Computed values

AlPd4V in No. 123 by r²SCAN -> interband ε_2 at 3 eV 13, interband ε_2 at 5 eV 5.6
La3Mn2N6 in I4/mmm by r²SCAN -> interband ε_2 at 3 eV 6.2, interband ε_2 at 5 eV 7.9